DFT results

1. elemental silicon [Fd$\bar{3}$m], ordered alloy with boron at a site fraction x = 1/32 on the silicon sublattice, neutral Si31B cell of symmetry I-43m, in tension along [111], other stresses relaxed: r2SCAN (remark: past the peak, where the crystal may have given way) ε$_{trans}$ (⊥ load, ⊥ [1$\bar{1}$0]) at ε$_{axial}$ = +17.2% -1.6 %
2. GaN [P63mc], wurtzite structure, under a constant hydrostatic tension of 2 GPa, in tension along [2-1-10], other stresses relaxed, stress and strain counted from the hydrostatic state: r2SCAN lateral strain ε$_{lat}$ parallel to [0001] at 1% axial extension -0.1 %, lateral strain ε$_{lat}$ parallel to [0001] at 2.5% axial extension -0.4 %, lateral strain ε$_{lat}$ parallel to [0001] at 5% axial extension -0.8 %, lateral strain ε$_{lat}$ parallel to [0001] at 7.5% axial extension -1.2 %, lateral strain ε$_{lat}$ parallel to [0001] at 10% axial extension -1.7 %, lateral strain ε$_{lat}$ parallel to [0001] at 12.5% axial extension -2.0 %
3. molybdenum(IV) sulfide [P6$_3$/mmc], 2H polytype, in tension along [2-1-10], other stresses relaxed: r2SCAN+rVV10 (remark: the structure may change to another form before the highest stress) ε$_{trans}$ (⊥ load, ⊥ [0001]) at ε$_{axial}$ = +20% -7.9 %, ε$_{trans}$ (⊥ load, ⊥ [0001]) at ε$_{axial}$ = +22.5% -9.7 %, ε$_{trans}$ (⊥ load, ⊥ [0001]) at ε$_{axial}$ = +25% -11.9 %
4. InP [F-43m], in tension along [211], other stresses relaxed: r2SCAN ε$_{trans}$ (⊥ load, ⊥ [01$\bar{1}$]) at ε$_{axial}$ = +15% -3.3 %, ε$_{trans}$ (⊥ load, ⊥ [01$\bar{1}$]) at ε$_{axial}$ = +17.5% -3.8 %, ε$_{trans}$ (⊥ load, ⊥ [01$\bar{1}$]) at ε$_{axial}$ = +20% -4.2 %, ε$_{trans}$ (⊥ load, ⊥ [01$\bar{1}$]) at ε$_{axial}$ = +21.2% -4.5 %, ε$_{trans}$ (⊥ load, ⊥ [01$\bar{1}$]) at ε$_{axial}$ = +22.5% -4.5 %
5. carbon [P6$_3$/mmc], graphitic structure, in tension along [10-10], other stresses relaxed: r2SCAN+rVV10 lateral strain ε$_{lat}$ parallel to [$\bar{1}$2$\bar{1}$0] at 1% axial extension -0.2 %, lateral strain ε$_{lat}$ parallel to [$\bar{1}$2$\bar{1}$0] at 2.5% axial extension -0.4 %, lateral strain ε$_{lat}$ parallel to [$\bar{1}$2$\bar{1}$0] at 5% axial extension -0.7 %, lateral strain ε$_{lat}$ parallel to [$\bar{1}$2$\bar{1}$0] at 7.5% axial extension -1.0 %, lateral strain ε$_{lat}$ parallel to [$\bar{1}$2$\bar{1}$0] at 10% axial extension -1.1 %, lateral strain ε$_{lat}$ parallel to [$\bar{1}$2$\bar{1}$0] at 12.5% axial extension -1.3 %
6. MoSi2 [I4/mmm], C11b structure, in compression along [100], other stresses relaxed: r2SCAN lateral strain normal to both the load axis and [010] at 0.8% axial compression 0.1 %, lateral strain normal to both the load axis and [010] at 2% axial compression 0.3 %, lateral strain normal to both the load axis and [010] at 4% axial compression 0.6 %, lateral strain normal to both the load axis and [010] at 6% axial compression 0.9 %, lateral strain normal to both the load axis and [010] at 8% axial compression 1.3 %, lateral strain normal to both the load axis and [010] at 10% axial compression 1.7 %
7. Co [P63/mmc], in compression along [10-10], other stresses relaxed: PBEsol lateral strain in the [$\bar{1}$2$\bar{1}$0] direction at 0.8% axial compression 0.3 %, lateral strain in the [$\bar{1}$2$\bar{1}$0] direction at 2% axial compression 0.9 %, lateral strain in the [$\bar{1}$2$\bar{1}$0] direction at 4% axial compression 2.1 %, lateral strain in the [$\bar{1}$2$\bar{1}$0] direction at 6% axial compression 3.6 %, lateral strain in the [$\bar{1}$2$\bar{1}$0] direction at 8% axial compression 6.1 %, lateral strain in the [$\bar{1}$2$\bar{1}$0] direction at 8.4% axial compression 6.8 %
8. nickel monoaluminide [Pm$\bar{3}$m], in tension along [100], other stresses relaxed: r2SCAN (remark: past the first instability in r2SCAN) ε$_{trans}$ (⊥ load, ⊥ [010]) at ε$_{axial}$ = +55% -11.4 %, ε$_{trans}$ (⊥ load, ⊥ [010]) at ε$_{axial}$ = +57.5% -11.5 %, ε$_{trans}$ (⊥ load, ⊥ [010]) at ε$_{axial}$ = +60% -11.5 %, ε$_{trans}$ (⊥ load, ⊥ [010]) at ε$_{axial}$ = +62.5% -11.6 %, ε$_{trans}$ (⊥ load, ⊥ [010]) at ε$_{axial}$ = +65% -11.7 %, ε$_{trans}$ (⊥ load, ⊥ [010]) at ε$_{axial}$ = +67.5% -11.8 %
9. GaAs [F-43m], ordered alloy with C on 1 of 8 As sites, neutral Ga8As7C cell of symmetry F-43m, in tension along [111], other stresses relaxed: r2SCAN ε$_{trans}$ (⊥ load, ⊥ [1$\bar{1}$0]) at ε$_{axial}$ = +13.1% -1.9 %, ε$_{trans}$ (⊥ load, ⊥ [1$\bar{1}$0]) at ε$_{axial}$ = +13.8% -1.9 %, ε$_{trans}$ (⊥ load, ⊥ [1$\bar{1}$0]) at ε$_{axial}$ = +14.4% -1.9 %, ε$_{trans}$ (⊥ load, ⊥ [1$\bar{1}$0]) at ε$_{axial}$ = +15% -1.9 %
10. ruthenium metal [P6$_3$/mmc], in compression along [2-1-10], other stresses relaxed: r2SCAN lateral strain normal to both the load axis and [0001] at 12% axial compression 3.9 %
11. cobalt disilicide [Fm$\bar{3}$m], fluorite-type structure, under a constant hydrostatic pressure of 4 GPa, in tension along [100], other stresses relaxed, stress and strain counted from the hydrostatic state: r2SCAN (remark: run without spin, though a magnetic state lies lower at the highest stress; past the first instability in r2SCAN) ε$_{trans}$ (⊥ load, ⊥ [010]) at ε$_{axial}$ = +15% -4.9 %, ε$_{trans}$ (⊥ load, ⊥ [010]) at ε$_{axial}$ = +17.5% -5.6 %, ε$_{trans}$ (⊥ load, ⊥ [010]) at ε$_{axial}$ = +20% -6.2 %, ε$_{trans}$ (⊥ load, ⊥ [010]) at ε$_{axial}$ = +22.5% -6.7 %, ε$_{trans}$ (⊥ load, ⊥ [010]) at ε$_{axial}$ = +25% -7.1 %, ε$_{trans}$ (⊥ load, ⊥ [010]) at ε$_{axial}$ = +27.5% -7.5 %
12. wolfram [Im$\bar{3}$m], under a constant hydrostatic pressure of 8 GPa, in tension along [100], other stresses relaxed, stress and strain counted from the hydrostatic state: r2SCAN lateral strain ε$_{lat}$ parallel to [010] at 15% axial extension -4.5 %, lateral strain ε$_{lat}$ parallel to [010] at 17.5% axial extension -5.4 %
13. aluminium nitride [P6$_3$mc], ordered alloy with iron at a site fraction x = 1/8 on the aluminum sublattice, wurtzite structure, neutral Al7FeN8 cell of symmetry P3m1, in tension along [0001], other stresses relaxed: r2SCAN lateral strain ε$_{lat}$ parallel to [2$\bar{1}$$\bar{1}$0] at 1% axial extension -0.2 %, lateral strain ε$_{lat}$ parallel to [2$\bar{1}$$\bar{1}$0] at 2.5% axial extension -0.5 %, lateral strain ε$_{lat}$ parallel to [2$\bar{1}$$\bar{1}$0] at 5% axial extension -0.9 %, lateral strain ε$_{lat}$ parallel to [2$\bar{1}$$\bar{1}$0] at 7.5% axial extension -1.2 %, lateral strain ε$_{lat}$ parallel to [2$\bar{1}$$\bar{1}$0] at 10% axial extension -1.4 %, lateral strain ε$_{lat}$ parallel to [2$\bar{1}$$\bar{1}$0] at 12.5% axial extension -1.6 %
14. carborundum [P6$_3$mc], 4H polytype, in tension along [10-10], other stresses relaxed: r2SCAN lateral strain ε$_{lat}$ parallel to [$\bar{1}$2$\bar{1}$0] at 1% axial extension -0.2 %, lateral strain ε$_{lat}$ parallel to [$\bar{1}$2$\bar{1}$0] at 2.5% axial extension -0.4 %, lateral strain ε$_{lat}$ parallel to [$\bar{1}$2$\bar{1}$0] at 5% axial extension -0.8 %, lateral strain ε$_{lat}$ parallel to [$\bar{1}$2$\bar{1}$0] at 7.5% axial extension -1.0 %, lateral strain ε$_{lat}$ parallel to [$\bar{1}$2$\bar{1}$0] at 10% axial extension -1.2 %, lateral strain ε$_{lat}$ parallel to [$\bar{1}$2$\bar{1}$0] at 12.5% axial extension -1.3 %
15. copper [Fm$\bar{3}$m], under a constant hydrostatic tension of 2 GPa, in tension along [111], other stresses relaxed, stress and strain counted from the hydrostatic state: r2SCAN (remark: past the first instability in r2SCAN) ε$_{trans}$ (⊥ load, ⊥ [1$\bar{1}$0]) at ε$_{axial}$ = +22.5% -2.9 %, ε$_{trans}$ (⊥ load, ⊥ [1$\bar{1}$0]) at ε$_{axial}$ = +25% -3.1 %, ε$_{trans}$ (⊥ load, ⊥ [1$\bar{1}$0]) at ε$_{axial}$ = +27.5% -3.3 %
16. tungsten silicide [I4/mmm], C11b structure, in tension along [110], other stresses relaxed: r2SCAN (remark: past the first instability in r2SCAN) lateral strain ε$_{lat}$ parallel to [001] at 12.5% axial extension -1.1 %, lateral strain ε$_{lat}$ parallel to [001] at 15% axial extension -1.2 %, lateral strain ε$_{lat}$ parallel to [001] at 17.5% axial extension -1.2 %, lateral strain ε$_{lat}$ parallel to [001] at 20% axial extension -1.3 %, lateral strain ε$_{lat}$ parallel to [001] at 22.5% axial extension -1.3 %, lateral strain ε$_{lat}$ parallel to [001] at 25% axial extension -1.3 %